DFT results

Crystal; Symmetry; System; Method; Result
SrBi2O6; P-31m; P substituting for O, 1 in 18; r2SCAN; substitution energy 1.9 eV
AuCuInY; F-43m; -; PET-MAD-S 1.6 (machine-learned potential); formation energy from the elements -0.6 eV per atom